Simulation summary

GaLiPdZr [P-43m, #215] (using the LiZrPdAl cell parameters) was studied in AM05, where its mean density of states in a window of roughly ±0.4 eV centred on EF equals 0.292 states/eV per atom.